Calculated properties

Formula	Symmetry	Method	Volume [Å³ per atom]
manganese titanium oxide (Mn₂Ti₃O₈)	C2/m, #12	DFT (r2SCAN)	11
magnesium zinc selenide (MgZnSe₂)	I4̄2d, #122	DFT (r2SCAN)	24
CaHfO₇Si₂	C2, #5	hybrid DFT (HSE06)	12
Ag2ZnSiS4	Pmn21	hybrid DFT (HSE06)	21
Mo₇O₄₈PoSc₁₆	Fmmm, #69	r²SCANh	12
O₁₂Sb₄Ti₃	Ccc2, #37	hybrid DFT (HSE06)	14
Ag₃Se₄Si	I4̄2m, #121	r²SCAN+rVV10	25
zinc indium tin antimonide (ZnIn₂SnSb₄)	I4̄2m, #121	r²SCAN+rVV10	33
tantalum iron germanide (TaFeGe)	Pnma, #62	DFT (r2SCAN)	15
intermetallic Y₂Rh₃Al₉	Cmcm, #63	BEEF-vdW	17
CdSc2O4	Fd-3m	r²SCAN+rVV10	13
mercury cadmium zinc sulfide (Hg₂CdZnS₄)	I4̄2m, #121	HSE06+D3	23
gold hafnium telluride (Au₃HfTe₄)	P4̄3m, #215	r²SCAN+rVV10	29
bismuth gallium iridium oxide (Bi₈GaIr₇O₃₂)	P1, #1	r²SCANh	12
dibarium germanate	Pna2₁, #33	r²SCAN+rVV10	17
Mg4ZnSe5	Cmc21	r²SCAN+rVV10	25